Computed values

reaction RhOBr⁺(g) → RhO(g) + Br⁺(g) by ωB97M-V//ωB97X-D3(BJ) (remark: not checked against measurements; a ground state's spin is unsure) → reaction energy for dissociation at 0 K 4.54 eV
Pca2₁ ZrO₂:N (3.12% anion-site substitution, 1.56% of O sites vacant for charge compensation), (001)-oriented film, +2% biaxial strain, Zr₃₂O₆₁N₂ supercell by r2SCAN+rVV10 (remark: not checked against measurements) → mean static dielectric constant at fixed strain 27.3, static dielectric constant perpendicular to the film plane at constant strain 29.0, orientationally averaged ε∞ 5.13, static dielectric constant along the long a axis at fixed strain 22.8, low-frequency dielectric constant along [010], clamped cell 30.0, εc at fixed strain (static, polar axis) 29.0
gas-phase dissociative electron attachment e⁻ + C2F5CH2OH → CF3CF2CH2⁻ (much stretched) + OH, parent molecule: 2,2,3,3,3-pentafluoro-1-propanol by ωB97M-V//ωB97X-D3(BJ) (remark: not checked against measurements) → 0 K thermochemical threshold energy 2.25 eV
an adlayer of OH on Si-terminated C49-TiSi2(021) (axes a < c < b), 1.36 nm² cell by rev-vdW-DF2 (remark: not checked against measurements; the surface itself rearranges) → E_f per adsorbate at 9.6 nm⁻² (average, referenced to H₂O(g) and H₂(g)) -1.14 eV, E_f per adsorbate at 11.1 nm⁻² (average, referenced to H₂O(g) and H₂(g)) -1.13 eV, E_f per adsorbate at 17.7 nm⁻² (average, referenced to H₂O(g) and H₂(g)) -1.07 eV